{"formula": "Ir_6 supported on CH3-passivated Si(111), every top-layer Si atom capped by a single CH3", "case": "lowest-energy geometry found, no chemical reaction with the support", "xc": "GGA-PBEsol", "remark": "the same calculation in r2SCAN+rVV10 missed its lab check; may include a change of the surface itself; an atom lies within the surface; includes the cost of raising sunken adatoms to the surface; a larger cell may hold a lower, longer shape; rests on an intact structure that is metastable against reacting with the surface; a cluster changed between flat and heaped in this method; the flat form isn't level", "energy gain per atom on clustering of isolated adatoms (positive if clustering is favorable) [eV]": -1.85}
{"formula": "gas-phase protolysis Cu(P(CH3)3)Cp + HCOOH → Cu(P(CH3)3)(HCOO) + CpH", "xc": "transition-state theory with Eckart tunneling on PW6B95-D3(BJ)//ωB97X-D3(BJ)", "remark": "the same calculation in ωB97M-V missed its lab check on rates", "log₁₀ of the rate coefficient in cm³ molecule⁻¹ s⁻¹ at 100 °C in the high-pressure limit": -17.1, "log₁₀ of the rate coefficient in cm³ molecule⁻¹ s⁻¹ at 200 °C in the high-pressure limit": -16.4, "log₁₀ of the rate coefficient in cm³ molecule⁻¹ s⁻¹ at 300 °C in the high-pressure limit": -16.0, "log₁₀ of the rate coefficient in cm³ molecule⁻¹ s⁻¹ at 400 °C in the high-pressure limit": -15.7}
{"formula": "0.8 O atoms nm⁻² on initially bare Si0.5Ge0.5(100) with p(2×2) buckled dimers", "case": "simulation cell with a 1.23 nm² cross-section parallel to the surface", "xc": "r2SCAN+rVV10", "remark": "a rebuilt layer, which a real surface needn't reach; one random arrangement of the alloy", "mean net atomic charge (Bader) of added O with 2 Si neighbors [e]": -1.69, "d_O-Si (avg.), added O bound to 2 Si [Å]": 1.652}
{"formula": "amorphous InGaZnO4 of low density (4.75 g/cm³)", "case": "O vacancy holding one H (charge 0; as H on metal; the missing O was bonded to 3 In; nearest metals In at 1.8 Å, In at 2.0 Å, In at 2.2 Å, Zn at 3.1 Å and Zn at 3.3 Å)", "xc": "HSE06 on r2SCAN geometries", "remark": "not checked against measurements; a learned potential made the glass; it may ionize in a larger cell; this form is never the stable one in HSE06", "rms width of the whole ESR spectrum from In, Ga and H hyperfine coupling [mT]": 327.1, "standard deviation σ of the entire In, Ga and H hyperfine pattern in ESR after removing the nucleus with the largest contribution [mT]": 163.9, "spin participation ratio (as a fraction of a cell of about 170 atoms)": 0.047}
{"formula": "gaseous SnMe3(CH2tBu)", "case": "name: trimethyl(neopentyl)tin", "xc": "G0W0@ωB97X-D3(BJ)//ωB97X-D3(BJ)", "remark": "not checked against measurements", "negative of the energy of occupied level 2 relative to vacuum, counted from the highest, degenerate levels grouped [eV]": 9.9, "negative of the energy of occupied level 3 relative to vacuum, counted from the highest, degenerate levels grouped [eV]": 11.5, "negative of the energy of occupied level 4 relative to vacuum, counted from the highest, degenerate levels grouped [eV]": 11.9, "negative of the energy of occupied level 5 relative to vacuum, counted from the highest, degenerate levels grouped [eV]": 13.0, "negative of the energy of occupied level 6 relative to vacuum, counted from the highest, degenerate levels grouped [eV]": 13.6, "negative of the energy of occupied level 7 relative to vacuum, counted from the highest, degenerate levels grouped [eV]": 14.0}
{"formula": "amorphous Ga-Zn oxide (Ga:Zn = 1:5)", "case": "O atom (bonded to 4 Zn; 3.66 Å from the defect) at an O vacancy (charge +2; the missing O was bonded to 1 Ga and 2 Zn; nearest metals Zn at 2.0 Å, Zn at 2.7 Å, Ga at 2.7 Å, Zn at 2.8 Å and Zn at 3.0 Å)", "xc": "HSE06 on r2SCAN geometries", "remark": "such values missed their lab check; a learned potential made the glass; includes a lasting rearrangement of the glass", "¹⁷O quadrupolar coupling constant C_Q [MHz]": -1.53}
{"formula": "decomposition of adsorbed SiBr3Cl to adsorbed SiBr3 and adsorbed Cl on silicon-terminated HfSi(210) (indexed with b < c < a)", "xc": "rev-vdW-DF2", "remark": "not checked against measurements", "reaction energy with each species adsorbed separately [eV]": -2.38}
{"formula": "solid Mg2(thd)2(dmamp)2", "case": "molecular crystal, space group P-1, Z = 1 in the primitive cell", "xc": "r2SCAN+rVV10//rev-vdW-DF2", "remark": "the same calculation in rev-vdW-DF2 missed its lab check on differences between like compounds; melting and decomposition are ignored; a very soft mode may overstate the entropy and pressure", "log10 of the 25 °C saturation vapor pressure in Pa": -9.3, "log10 of the 150 °C saturation vapor pressure in Pa": -0.4, "log10 of the 200 °C saturation vapor pressure in Pa": 1.9, "log10 of the 250 °C saturation vapor pressure in Pa": 3.7, "T_sub at a vapor pressure of 1 Torr [K]": 479}
{"formula": "β-Si3N4(0001) with respective OH and NH surface densities of 6.0 and 6.0 nm⁻²", "case": "reaction O-H* + InMe3 → O-InMe2* + CH4 (first ligand exchange), calculated in a cell of 1.50 square nanometers", "xc": "HSE06-D3(BJ)//r2SCAN+rVV10 with a ωB97M-V cluster correction", "remark": "not checked against measurements", "reactant adsorption energy (negative if bound) [eV]": -0.88, "overall reaction energy ΔE (isolated reactants → isolated products) [eV]": -1.54, "ΔE (separated reactants → adsorbed products, before desorption) [eV]": -1.77, "gaseous product desorption energy [eV]": 0.22}
{"formula": "gas-phase abstraction from Al(CH3)3 by atomic bromine to form Al(CH2)(CH3)2 and HBr", "xc": "collision-limit rate theory on ωB97M-V//ωB97X-D3(BJ)", "remark": "no saddle was found, and the real rate may be far lower; the pair may be trapped as a complex", "log10 of an upper bound on the fraction of collisions that lead to reaction at 100 °C in the high-pressure limit": -5.6, "log10 of an upper bound on the fraction of collisions that lead to reaction at 200 °C in the high-pressure limit": -4.0, "log10 of an upper bound on the fraction of collisions that lead to reaction at 300 °C in the high-pressure limit": -2.9, "log10 of an upper bound on the fraction of collisions that lead to reaction at 400 °C in the high-pressure limit": -2.2}
{"formula": "cubic ordered ZnSe0.25S0.75", "sg": "P-43m, No. 215", "case": "Cr-for-Zn substitution (Cr_Zn), ordered alloy", "xc": "r2SCAN with HSE06 band edges", "remark": "this method missed its lab check on levels", "ZPL of the conduction-band-to-defect transition (initial charge state +1) [eV]": 1.99, "reorganisation energy λ for electron capture by a centre of charge +1 [eV]": 0.34, "mean energy of the phonons coupled to electron capture by a center of charge +1 [meV]": 34, "lower bound to the Huang-Rhys S factor for electron capture at a centre in charge state +1": 9.8, "classical barrier for electron capture by multiphonon emission at a center of charge +1 [eV]": 2.03, "emission FWHM at 300 K for electron capture in charge state +1 [eV]": 0.33}
{"formula": "non-crystalline In-Ga oxide of metal composition In:Ga = 3:1", "case": "O atom (bonded to 3 In; to 4 In without the defect; 3.99 Å from the defect) at interstitial H (charge -1; as a hydroxyl; nearest metals In at 2.5 Å, In at 2.5 Å, In at 2.6 Å, In at 2.8 Å and In at 3.2 Å)", "xc": "HSE06 on r2SCAN geometries", "remark": "such values missed their lab check; a learned potential made the glass; metals trap two of the electrons, and in HSE06 such forms are almost never as stable as charge +1; includes a lasting rearrangement of the glass", "¹⁷O quadrupolar coupling constant C_Q [MHz]": -2.25}
{"formula": "α-cristobalite SiO2(101) surface with 2.4 OSi(CH3)3 and 2.4 OH groups per nm²", "case": "C atom (in a molecule with no bond to the surface; bonded to 3 H and C; one of 4 alike) of intact adsorbed Zr(NEtMe)4, at a coverage of 0.61/nm²", "xc": "HSE06 ΔSCF on r2SCAN+rVV10 geometries", "remark": "its lab check passed, but had no case like this; one of several forms of this termination", "C 1s BE (vs. E_vac of the adsorbate-free surface, one-point calibration to experiment) [eV]": 289.49}
{"formula": "amorphous In-Ga-Zn oxide (In:Ga:Zn = 1:3:6)", "case": "Ga atom (bonded to 4 O; 3.38 Å from the defect) at interstitial H (charge -1; as H on metal; nearest metals Zn at 1.6 Å, In at 2.2 Å, Zn at 2.6 Å, Ga at 2.7 Å and Ga at 3.1 Å)", "xc": "r²SCAN", "remark": "not checked against measurements; a learned potential made the glass; usually not the lowest form at this charge; includes a lasting rearrangement of the glass; without the cell's charged background, about 0.2 eV higher per unit of positive charge; with the core hole its sign may differ", "Ga 1s binding energy shift in the initial-state approximation, relative to the Ga mean in the pristine film [eV]": -0.29, "Ga 1s binding energy shift without final-state effects, relative to the same atom in the absence of the defect [eV]": -0.07}
{"formula": "the reaction Co(Me-amd)2* + O* → Co(Me-amd)* + CH3NC(CH3)(O)NCH3* on Co(0001)", "case": "Me-amd: N,N'-dimethylacetamidinate", "xc": "RPBE//rev-vdW-DF2", "remark": "the saddle has no imaginary mode on a rigid slab; the barrier may be too low, as DFT didn't follow the whole path; DFT didn't follow the whole path", "Ea relative to separately adsorbed reactants [eV]": 2.14}
{"formula": "Al vacancy near the interface of Si3N4 deposited on the polar faces of Al0.25Ga0.75N", "case": "site 5.8 Å inside Al0.25Ga0.75N from interface 1, where the metal face (0001) of Al0.25Ga0.75N meets Si3N4, with 4 N nearest neighbours", "xc": "HISS", "remark": "one site in one model; the defect moves or rebonds away from this site; the same calculation in HSE06 missed its lab check", "defect transition level (+4/+3) above EV of Al0.25Ga0.75N [eV]": 0.52, "defect transition level (+3/0) above EV of Al0.25Ga0.75N [eV]": 1.36}
{"formula": "SrTiO3/SrZrO3 superlattice (perovskite structure, (110) orientation)", "case": "repeat unit of 3 then 1 cation layers, unstressed, symmetry P21, pseudocubic cell with b ≥ a", "xc": "r2SCAN+rVV10", "remark": "not checked against measurements; the cell is polar, so this may be a frozen ferroelectric's response; omits the quantum motion that keeps real SrTiO3 non-polar", "ionic polarization P_ion (nominal charges) [μC/cm²]": 15.4}
{"formula": "clean Ge(100)-p(2×2) with buckled dimers", "case": "surface Ge atom (bonded to 3 Ge, and to Si of the adsorbate; 0.5 Å below the adsorbate-free surface's top heavy atom) beside reacted Si2Cl6 (split into Cl5Si2 (on Ge) and Cl (on Ge)), at a coverage of 0.78/nm²", "xc": "HSE06 ΔSCF on r2SCAN+rVV10 geometries", "remark": "its lab check passed, but had no case like this; a 3p hole stands in for the 3d one; other products may be lower", "Ge 3d5/2 BE (vs. E_vac of the adsorbate-free surface, one-point calibration to experiment) [eV]": 34.02, "Ge 3d5/2 BE shift from the substrate signal [eV]": 0.20}
{"formula": "non-crystalline Ga-Zn oxide of metal composition Ga:Zn = 5:1", "case": "O atom (bonded to 3 Ga; 3.66 Å from the defect) at an O vacancy holding one H (charge +1; as H on metal; the missing O was bonded to 3 Ga; nearest metals Ga at 1.7 Å, Ga at 2.7 Å, Ga at 2.8 Å, Ga at 3.1 Å and Ga at 3.4 Å)", "xc": "LAK on r2SCAN geometries", "remark": "such values missed their lab check; a learned potential made the glass", "¹⁷O quadrupolar coupling constant C_Q [MHz]": 4.53}
{"formula": "bare copper (100) substrate", "case": "band of the symmetric Si-C stretch of CH3 bonded to Si (one mode per cell) at the reacting site after the step SiMe3(NMe2) → SiMe3* + NMe2*, cell covering 1.0 square nanometres", "xc": "r2SCAN+rVV10", "remark": "the product may have lower forms", "mean bond distance of the stretching bonds [Å]": 1.898, "k∥ (Cartesian, interatomic, along the bond) [eV/Å²]": 12.1}
{"formula": "non-crystalline Ga-Zn oxide of metal composition Ga:Zn = 1:2", "case": "Ga atom (with a share of the trapped electrons; neighbours O at 1.84, 1.91 and 1.94 Å; nearest metal Ga at 2.47 Å; 2.56 Å from the defect) at interstitial H (charge -1; as a hydroxyl; nearest metals Zn at 2.4 Å, Zn at 2.5 Å, Ga at 2.6 Å, Zn at 2.7 Å and Ga at 3.2 Å)", "xc": "LAK ΔSCF on r2SCAN geometries", "remark": "not checked against measurements; a learned potential made the glass; the structure isn't a minimum in HSE06; metals trap two of the electrons, and in HSE06 such forms are almost never as stable as charge +1; includes a lasting rearrangement of the glass; without the cell's charged background, about 0.2 eV higher per unit of positive charge", "Ga 2p BE shift vs. mean Ga BE of the defect-free film [eV]": -0.01}
{"formula": "monoclinic Ga2O3", "case": "K-for-Ga substitution (K_Ga), charge +2, spin 2, on the Ga site with 4 O at a mean 1.84 Å, about C1 symmetry, nucleus: O with 3 Ga at 2.00 to 2.04 Å and 1 K at 2.26 Å, 3.79 Å from the atom with the most spin", "xc": "HSE06", "remark": "a lower, rearranged state exists; the ground state is unsure", "¹⁷O principal hyperfine coupling constant (smallest in magnitude) [MHz]": 19.8, "¹⁷O A-tensor eigenvalue of intermediate magnitude [MHz]": 19.8, "¹⁷O principal hyperfine coupling constant (largest in magnitude) [MHz]": -72.3, "core spin-polarisation contribution to A_iso(¹⁷O) [MHz]": 26.2}
{"formula": "Ir(hfac)(CO)2 adsorbed on Ir(111) precovered with 15.5 Zn per nm²", "case": "1.61 nm² cell, hfac: hexafluoroacetylacetonate", "xc": "optB88-vdW//rev-vdW-DF2", "remark": "the same calculation in rev-vdW-DF2 missed its lab check on clean surfaces", "adsorption energy ΔE_ads (exothermic negative) [eV]": -1.33}
{"formula": "bilayer of GaSe-type GaInSe2 (Se-Ga-In-Se from the bottom) with its upper layer shifted 5/6 of the cell's long diagonal from AbbA AbbA stacking", "case": "sites lettered from the bottom, anions in capitals, AbbA BccB is at 1/3", "xc": "r2SCAN+rVV10", "remark": "not checked against measurements", "sliding energy measured from the AbbA BccB registry [meV per unit cell]": 48.66, "interlayer separation measured between the facing planes of atoms [Å]": 3.610, "potential step (top vacuum minus bottom vacuum) [mV]": -469.4}